compound, case, method, remark, result
4H-SiC, "aluminum–hydrogen complex (Al_Si–H_i), 4H polytype, charge 0, on the Si site with 4 C at 1.88 to 1.89 Å, atom: Al with 1 H at 1.71 Å and 3 C at 1.90 to 1.94 Å, part of the defect", HSE06 ΔSCF on r2SCAN geometries, "such values missed their lab check, which had only other elements", Al 2p core-level binding energy shift relative to substitutional Al on the Si site in charge state -1 1.30 eV
Al2O3 (amorphous) on Ga2O3(-201) (β phase), Al atom (bonded to 4 O at 1.80 to 1.88 Å; 1.9 Å from the defect's centre; 4.1 Å into the amorphous Al2O3 from the interface) at an O vacancy (charge +1; spin moment 1 μB; 4.4 Å into the amorphous Al2O3 from the interface) in a stack, r2SCAN ΔSCF on HSE06 geometries, atoms' shifts narrowly missed their lab check; one small model of the interface; the glass has partly ordered; the mean of any spin-split line; the frozen core made Al's shifts 12% off in test molecules, aluminum 2p binding energy minus its average over the interior of the amorphous Al2O3 lacking the defect 0.00 eV
Al2O3 on (001) silicon, Al atom (bonded to 3 O at 1.81 to 1.96 Å and 1 Al at 2.66 Å; 1.3 Å from the defect's centre; 4.6 Å into the amorphous Al2O3 from the interface) at an O vacancy (charge 0; 3.8 Å into the amorphous Al2O3 from the interface) in a stack, HSE06 ΔSCF, atoms' shifts narrowly missed their lab check; one small model of the interface; includes a wider rearrangement of the stack; the frozen core made Al's shifts 12% off in test molecules, Al 2p CLS vs. the same atom with the defect absent -0.62 eV
non-crystalline Al2O3 on top of a single MoS2 monolayer, Al atom (bonded to 3 O at 1.68 to 1.92 Å and 1 F at 1.77 Å; bonded to the added F; 2.5 Å into the amorphous Al2O3 from the interface) at an O dangling bond (backed by two Al) with F in place of the O (charge 0; 2.0 Å into the amorphous Al2O3 from the interface) in a stack, HSE06 ΔSCF on HSE06+D3(BJ) geometries, atoms' shifts narrowly missed their lab check; one small model of the interface; the frozen core made Al's shifts 12% off in test molecules, Al 2p CLS vs. the same atom with the defect absent 0.30 eV
non-crystalline Al2O3 layer over a non-crystalline InGaZnO4 underlayer, Al atom (bonded to 4 O at 1.73 to 1.82 Å; 3.0 Å from the defect's centre; 5.4 Å into the amorphous Al2O3 from the interface) at In on Al's site (charge 0; 5.1 Å into the amorphous Al2O3 from the interface) in a stack, r2SCAN ΔSCF on HSE06 geometries, atoms' shifts narrowly missed their lab check; one small model of the interface; the frozen core made Al's shifts 12% off in test molecules, Al 2p CLS vs. the same atom with the defect absent 0.39 eV
w-AlN, "sulfur–scandium complex (S_N–Sc_Al), charge +1, atom: Al with 3 N at 1.85 to 1.86 Å and 1 S at 2.20 Å, 2.2 Å from the defect", r2SCAN ΔSCF, "such values missed their lab check, which had only other elements", "Al 2p binding energy shift with respect to the pristine bulk 0.63 eV; initial-state component of the aluminum 2p XPS chemical shift, referenced to the defect-free host 0.72 eV; final-state term of the Al 2p CLS (referenced to the defect-free bulk) -0.09 eV"
Al2O3-on-GaN heterostructure with (0001) substrate orientation, Al atom (bonded to 5 O at 1.82 to 2.05 Å; 2.2 Å from the defect's centre; 2.1 Å into the amorphous Al2O3 from the interface at the Ga face (0001) of GaN) at an O vacancy (charge 0; 1.1 Å into the amorphous Al2O3 from the interface at the Ga face (0001) of GaN) in a stack, r2SCAN ΔSCF on HSE06 geometries, atoms' shifts narrowly missed their lab check; one small model of the interface; the glass has partly ordered; the frozen core made Al's shifts 12% off in test molecules, aluminum 2p binding energy minus its average over the interior of the amorphous Al2O3 lacking the defect 0.07 eV
non-crystalline Al2O3 layer over a non-crystalline In3GaZn2O8 underlayer, Al atom (bonded to 5 O at 1.85 to 1.93 Å; 2.3 Å from the defect's centre; 0.7 Å into the amorphous Al2O3 from the interface) at an O vacancy (charge 0; 0.4 Å into the amorphous Al2O3 from the interface) in a stack, PBEsol ΔSCF on HSE06 geometries, atoms' shifts narrowly missed their lab check; one small model of the interface; the frozen core made Al's shifts 12% off in test molecules, "aluminum 2p binding energy minus its average over the interior of the amorphous Al2O3 lacking the defect 0.43 eV; initial-state contribution to the Al 2p core-level shift relative to the mean line position inside defect-free amorphous Al2O3 0.72 eV; Al 2p binding energy shift arising from final-state effects, relative to the average line inside the amorphous Al2O3 in the absence of the defect -0.29 eV"
Al2O3/cation-terminated In0.5Ga0.5As(001), Al atom (bonded to 4 O at 1.71 to 1.80 Å; 1.8 Å from the defect's centre; 1.8 Å into the amorphous Al2O3 from the interface) at an O vacancy (charge 0; at the interface) in a stack, HSE06 ΔSCF, atoms' shifts narrowly missed their lab check; one small model of the interface; the alloy is an ordered stand-in; includes a wider rearrangement of the stack; its carriers may lie in a trap of the stack's own; atoms move off their sites; the frozen core made Al's shifts 12% off in test molecules, aluminum 2p binding energy minus its average over the interior of the amorphous Al2O3 lacking the defect -0.16 eV
zinc-blende AlAs, "tin-for-aluminum substitution, charge +1, atom: Al with 4 As at 2.45 to 2.47 Å, 4.1 Å from the defect", r2SCAN ΔSCF, "such values missed their lab check, which had only other elements; one k-point can split like atoms by about 0.3 eV", "Al 2p binding energy shift with respect to the pristine bulk 0.32 eV; initial-state component of the aluminum 2p XPS chemical shift, referenced to the defect-free host 0.33 eV; final-state term of the Al 2p CLS (referenced to the defect-free bulk) -0.01 eV"
amorphous HfO2 on amorphous Al2O3, Al atom (bonded to 5 O at 1.81 to 2.00 Å; 2.7 Å from the defect's centre; 0.2 Å into the amorphous Al2O3 from the interface) at an O vacancy (charge +2; 0.5 Å into the amorphous HfO2 from the interface) in a stack, PBEsol ΔSCF on HSE06 geometries, atoms' shifts narrowly missed their lab check; one small model of the interface; includes a wider rearrangement of the stack; atoms move off their sites; the frozen core made Al's shifts 12% off in test molecules, "aluminum 2p binding energy minus its average over the interior of the amorphous Al2O3 lacking the defect 0.68 eV; initial-state contribution to the Al 2p core-level shift relative to the mean line position inside defect-free amorphous Al2O3 0.92 eV; Al 2p binding energy shift arising from final-state effects, relative to the average line inside the amorphous Al2O3 in the absence of the defect -0.24 eV"
hexagonal La2O3, "aluminum–germanium complex (Al_La–Ge_La), charge -1, atom: Al with 4 O at 1.77 to 1.83 Å, part of the defect", r2SCAN ΔSCF, "such values missed their lab check, which had only other elements", Al 2p core-level binding energy shift relative to substitutional Al on the La site in charge state 0 -0.18 eV; initial-state contribution to the Al 2p core-level shift relative to substitutional Al on the La site in charge state 0 -0.17 eV; Al 2p XPS shift due to final-state effects (referenced to aluminum substituting for lanthanum in the 0 charge state) -0.01 eV
Al2O3 layer on the 4H-SiC(0001) surface, Al atom (bonded to 1 H at 1.52 Å and 3 O at 1.74 to 1.80 Å; bonded to the added H; 2.4 Å into the amorphous Al2O3 from the interface at the Si face (0001) of 4H-SiC) at interstitial H (charge -1; 2.9 Å into the amorphous Al2O3 from the interface at the Si face (0001) of 4H-SiC) in a stack, HSE06 ΔSCF, atoms' shifts narrowly missed their lab check; one small model of the interface; includes a wider rearrangement of the stack; the frozen core made Al's shifts 12% off in test molecules, aluminum 2p binding energy minus its average over the interior of the amorphous Al2O3 lacking the defect -1.14 eV
Al2O3-on-Al0.25Ga0.75N heterostructure with (0001) substrate orientation, Al atom (bonded to 4 O at 1.75 to 1.78 Å; 2.2 Å from the defect's centre; 4.4 Å into the amorphous Al2O3 from the interface at the Ga face (0001) of Al0.25Ga0.75N) at interstitial H (charge +1; 4.9 Å into the amorphous Al2O3 from the interface at the N face (000-1) of Al0.25Ga0.75N) in a stack, PBEsol ΔSCF on HSE06 geometries, atoms' shifts narrowly missed their lab check; one small model of the interface; the glass has partly ordered; the frozen core made Al's shifts 12% off in test molecules, "Al 2p CLS vs. the same atom with the defect absent 1.12 eV; Al 2p ΔBE, initial-state part (with defect minus without, same atom) 1.11 eV; Al 2p ΔBE, final-state part (with defect minus without, same atom) 0.01 eV"
rutile GeO2, "aluminum–antimony complex (Al_Ge–Sb_Ge), charge 0, atom: Al with 6 O at 1.85 to 1.92 Å, part of the defect", HSE06 ΔSCF on r2SCAN geometries, "such values missed their lab check, which had only other elements", Al 2p core-level binding energy shift relative to substitutional Al on the Ge site in charge state -1 0.40 eV